At the PBE+D3(BJ) level, ZrSnSe4 in P2/m shows a near-Fermi-level density of states (DOS, window half-width ≈ 0.2 eV) of 0.238 states/eV per atom.

At the LAK level, Ru2MoCN2 in P3m1 shows a near-Fermi-level density of states (DOS, window half-width ≈ 0.2 eV) of 0.284 states/eV per atom.

According to GGA-PBEsol, Ba2HfPbO6 in P4/mmm has a me* of 0.20 m0.

At the r2SCAN meta-GGA level, HfO2 in I4/m (remark: doubtful: it includes the strain energy of another functional's geometry) shows a heat of formation of -3.65 eV/atom. As measured, HfO2 (phase not stated) has a formation enthalpy of -1113 kJ/mol (298 K).

According to PET-OMat-S (machine-learned potential), TaNbC2 in P-6m2 (+1.2% biaxial strain in the (11-20) plane) has a strain energy Es of 5.618 meV/atom and a half-trace of the in-plane stress tensor (compression negative) of 6.432 GPa.

At the GGA-PBEsol level, HoOs2Sn2 in I4/mmm shows a magnetic moment of 0.72 μB/atom.

At the HSE06@PBE level, 2H-WTe2 ((0001) in-plane biaxial strain of +2.4%, no out-of-plane cell relaxation) shows a theoretical energy band gap of 1.05 eV. In experiments on WTe2 (1T', 6-layer polytype), the band gap is 0.06 eV (quantum spin Hall monolayer on bilayer graphene/6H-SiC, scanning tunneling spectroscopy).

According to DFT-LDA, ordered InP0.375As0.625 in R3m (remark: doubtful: it includes the strain energy of another functional's geometry) has a heat of formation of -0.19 eV/atom.